Calculated properties

Within HSE06 ΔSCF on r²SCAN+rVV10 geometries, a surface Hf atom (bonded to 6 O, and to F of the adsorbate; 0.9 Å below the adsorbate-free surface's top heavy atom; one of 2 alike) beside reacted F2 (split into 2 × F (on Hf)) on hydroxylated monoclinic HfO2(001), with 7.6 bridging OH per nm² (coverage 0.95 per nm²) (remark: its lab check passed, but had no case like this; other products may be lower; less sure for a transition metal in a compound) is found to have a ΔE$_{B}$(Hf 4f7/2) relative to the substrate line of -0.13 eV.